Crystal	Space group	Case	Theory	Remark	Result	measured
Ga₂PdLu	Cmcm, orthorhombic	-	r2SCAN meta-GGA	-	volume 17.6 Å³ per atom	-
CuGd₂RbSe₄	Cmcm, orthorhombic	-	r2SCAN meta-GGA	-	largest atomic moment 6.98 μB; magnetisation 0.00 T; lead of parallel spins over the best other order -4 meV per magnetic atom	-
HfSiO₄	I4₁/amd, tetragonal	-	r2SCAN, from the elastic constants	-	longitudinal sound speed of a polycrystal 7.49 km/s; shear sound speed of a polycrystal 4.06 km/s; Debye temperature from the elastic constants 602 K	-
Sr2Ti3O8	C2/m	-	G0W0 from r2SCAN	-	complexity factor of the electrons by G0W0 3.3; electron mass by G0W0, in the lightest direction 1.41 mₑ; electron mass by G0W0, in the heaviest direction 11.1 mₑ; assured complexity factor of the electrons by G0W0 1.8; assured density-of-states mass of the electrons by G0W0 3.25 mₑ	-
C40 NbSi₂	-	(224̄3) surface	r2SCAN meta-GGA	-	work function 4.40 eV	NbSi2 (P6222): work function = 4.2 eV
CrNb₄Si₃	I4/mcm, tetragonal	-	r2SCAN meta-GGA	-	width of the hyperbolic range of photon energy 0.00 eV; chroma C* 4; lightness L* 78.7; redness a* 2; yellowness b* 3; least plasma energy over polarisations 1.93 eV	-
Ge₂S₃	C2, monoclinic	-	r2SCAN+D4	-	density 3.20 g/cm³; energy above competing phases 56 meV/atom	-
GaZn₂Sr₂Si	Fmmm, orthorhombic	-	r2SCAN, with independent particles	-	film's extinction coefficient k at 248 nm 2.04; film's refractive index n at 248 nm 1.46	-
NaY(SeO3)2	Pna21	-	HSE06 hybrid DFT	-	theoretical band gap 5.69 eV	-
GaSm₂LiO	P4/mmm, tetragonal	-	r2SCAN+rVV10	-	density 6.89 g/cm³; energy above competing phases -42 meV/atom; states at Fermi level 0.20 per eV per atom	-
NiAs-type ScTe	P63/mmc	-	vdW-DF3-opt2	-	magnetic moment 0.00 μB per atom	-
Tl₂Se	P3̄m1, trigonal	(011̄2) surface	r2SCAN meta-GGA	perhaps lowered by a distortion	surface energy 0.15 J/m²	-
VLi₂F₄	Imma, orthorhombic	-	Boltzmann equation in r2SCAN	-	share of the lattice thermal conductivity that is tunnelling between modes at 300 K by the Boltzmann equation in r2SCAN 10.19 %; mean width of the phonons, as a share of their frequency, at 300 K by the Boltzmann equation in r2SCAN 4.43 %	-
PtLaSi₂	Cmcm, orthorhombic	(001) surface	r2SCAN meta-GGA	-	surface energy 1.23 J/m²	-
Cu₄Sc₃Ge₄	Immm, orthorhombic	-	r2SCAN meta-GGA	-	width of the hyperbolic range of photon energy 0.00 eV; chroma C* 1; lightness L* 76; redness a* 0.00; yellowness b* 0.0; least plasma energy over polarisations 2.37 eV	-
CaSr₂Si₂N₂	P2₁/m, monoclinic	-	r2SCAN with the coupling to phonons	-	Sommerfeld coefficient γ in r2SCAN 2.99 mJ/(mol K²)	-